Simulation summary

When a substitutional Cu impurity at the Si site (Cu_Si) in CsCl-type cobalt monosilicide [Pm-3m, no. 221] (sublattice concentration 1/16) is calculated with MACE-MPA-0 (machine-learned potential), the substitution energy is -0.32 eV.
When Bi substituting for Ge (site 1 of 7) in Sn5Ge7 [P3m1] (1 in 21) is calculated with LDA (remark: doubtful: it includes the strain energy of another functional's geometry), the substitution energy is 0.46 eV.
When a substitutional S impurity at the N site (S_N) in tetragonal SrTaNO2 [P4mm, no. 99] (sublattice concentration 1/6) is calculated with r2SCAN, the substitution energy is 0.33 eV.
When a substitutional Ge impurity at the Cu site (Ge_Cu) in hexagonal Cu-Sn compound Cu3Sn [P6_3/mmc, no. 194] (sublattice concentration 1/18) is calculated with LDA (remark: doubtful: it includes the strain energy of another functional's geometry), the substitution energy is 1.00 eV.